| formula | space group | method | remark | net magnetization [Bohr magnetons per atom] |
|---|---|---|---|---|
| IrScAs | No. 129 | r²SCAN+rVV10 | - | 0.00 |
| ScMg2 | I4/mmm | r2SCAN meta-GGA | - | 0.00 |
| Ba5Nb2O11 | No. 8 | r²SCANh | - | 0.00 |
| ordered AuI0.5Br0.5 | No. 67 | r²SCAN+rVV10 | - | 0.00 |
| MoCa6H12 | No. 148 | r²SCAN+rVV10 | - | 0.00 |
| HoOCl | No. 129 | r2SCAN meta-GGA | 4f moments left out | 0.00 |
| MgTl2S2 | No. 164 | r²SCAN+rVV10 | - | 0.00 |
| GdSI | No. 59 | r²SCAN+rVV10 | - | 0.00 |
| Mg4CdO5 | C2/m | r2SCAN meta-GGA | - | 0.00 |
| Sr3GeO5 | No. 130 | r2SCAN meta-GGA | - | 0.00 |
| Ni2Y5Si7 | No. 38 | r2SCAN meta-GGA | - | 0.00 |
| La4AlTe3 | Pm-3m | r²SCAN+rVV10 | - | 0.00 |
| Zn2AsO5H | No. 58 | r²SCAN+rVV10 | - | 0.00 |
| rock-salt LaO | No. 225 | r2SCAN meta-GGA | - | 0.00 |
| CaPbCl6 | P312 | r²SCAN+rVV10 | - | 0.00 |
| NaInS2 | R-3m | r2SCAN meta-GGA | - | 0.00 |